a free-standing (001) film of 6 cation layers cut from polar orthorhombic (Pca21) ZrO2, polar axis c, with 1 × (Cl⁻ added on the positive face and H⁺ added on the negative face) per 27 Å² cell / PBEsol on r2SCAN+rVV10 geometries (remark: not checked against measurements) / surface energy (mean of both faces, relative to the crystal and free HCl at 0 K) 1.1 J m-2 / total energy referenced to the bulk monoclinic (P21/c) crystal and isolated HCl molecules at T = 0 K 344.0 meV per cation / E(parent bulk) − E(monoclinic P21/c bulk) 52.3 meV per cation
a-In–Ga–Zn–O with cation ratio In:Ga:Zn = 3:1:2, O atom (bonded to 3 In and 1 Zn; 2.62 Å from the defect) at an O vacancy (charge +2; the missing O was bonded to 2 In and 2 Zn; nearest metals Zn at 2.1 Å, In at 2.4 Å, In at 2.5 Å, Zn at 2.5 Å and In at 3.2 Å) / HSE06 on r2SCAN geometries (remark: such values missed their lab check; a learned potential made the glass) / ¹⁷O quadrupole coupling C_Q (eQV_zz/h) -3.94 MHz
amorphous In-Zn oxide (In:Zn = 1:3), Zn atom (bonded to 4 O; 3.27 Å from the defect) at an O vacancy (charge 0; the missing O was bonded to 2 In and 2 Zn; nearest metals In at 1.4 Å, Zn at 2.1 Å, In at 2.7 Å, Zn at 3.2 Å and Zn at 3.3 Å) / HSE06 on r2SCAN geometries (remark: such values missed their lab check; a learned potential made the glass; includes a lasting rearrangement of the glass) / ⁶⁷Zn C_Q -27.0 MHz
pristine (010) facet of Pnma NiSi (smallest lattice constant b), surface Si atom (bonded to 4 Ni and Si, and to Br of the adsorbate; 0.1 Å above the adsorbate-free surface's top heavy atom) beside adsorbed atomic Br, at a coverage of 0.89/nm² / PBEsol ΔSCF on r2SCAN+rVV10 geometries (remark: its lab check passed, but had no case like this; the thin slab distorts; the surface is metastable, as it has a lower form) / Si 2p3/2 XPS peak position on a Fermi-referenced binding-energy scale calibrated with one measured line 99.95 eV / binding energy offset of the silicon 2p3/2 photoemission peak from the substrate's own peak 0.19 eV